crystal, space group, system, method, result, experiment
monoclinic GaLa2Si3, C2, -, GGA-PBEsol, calculated bandgap 0.00 eV, -
Nb2RuAl3, R-3m, -, LAK, ΔH_f -0.58 eV/atom, -
hexagonal CuPtMo, P-6m2, -, HSE06 hybrid DFT, "second-order elastic constant C13 106.9 GPa; second-order elastic constant C33 596.5 GPa; second-order elastic constant C44 64.68 GPa; polycrystalline Poisson's ratio ν (Hill average) 0.318; speed of sound (longitudinal, polycrystalline) 5.319 km s⁻¹; shear sound speed (polycrystalline) 2.749 km s⁻¹", -
wurtzite zinc telluride, -, uniaxial [0001] strain of +3%, r2SCAN+D3(BJ), E_strain 6.747 meV per atom; σ_uniaxial (tensile > 0) 2.776 GPa, -
face-centered cubic gold, -, -, GGA-PBEsol, DOS near E_F (about ±0.2 eV) 0.285 states/eV per atom; mean Fermi speed 13.34 10⁵ m/s; directionally averaged bare plasma frequency 8.926 eV; orientation-averaged ρλ product 8.362 10⁻¹⁶ Ω m², plasma energy = 8.6 eV (Drude model)
rhombohedral ordered Mg0.5Cd0.5S0.5Te0.5, R3m, "(0001) biaxial strain, ε = -1%", PET-OMAD-S (machine-learned potential), E_strain 1.365 meV per atom; direction-averaged in-plane stress σ_ip (positive for tension) -0.782 GPa, -
orthorhombic Co3FeCa2Si4, C222, -, GGA-PBEsol, ΔH_f -0.64 eV/atom, -
trigonal CaSWO6, P3, -, HSE06 hybrid DFT, bulk modulus K 54 GPa, -
tetragonal PtWZr6, I4/mmm, -, r2SCAN-L, ΔH_f -0.19 eV/atom, -
Sb2GaP3, R3, -, HSE06 hybrid DFT, ΔH_f 0.19 eV/atom, -
cubic PbIrNb, F-43m, -, HSE12s, calculated bandgap 1.44 eV, -
BaZrAs2O8, C2/m, -, HSE06 hybrid DFT, average of the 6 shortest interatomic distances from the Zr site 2.079 angstrom, -
monoclinic ordered Mg0.5Zn0.5SnAs2, Pc, at the lattice parameters of MgZnGe2As4, TASK, calculated bandgap 1.61 eV, -
LiSnH, P21/m, -, GGA-PBEsol, ΔH_f -0.17 eV/atom, -
rhombohedral ordered Cd0.75Zn0.25S0.25Te0.75, R3m, "+3% equibiaxial strain in (11-20), other strain components zero", HSE06 hybrid DFT, nearest-neighbor distance averaged over all atoms 2.716 angstrom; minimum distance from S to its nearest neighbors 2.593 angstrom; maximum first-shell bond length around sulfur 2.745 angstrom, -
tetragonal MgCaTe2, P4/mmm, -, TM, formation energy referenced to the Fm-3m phases of CaTe and MgTe 57.88 meV per atom, -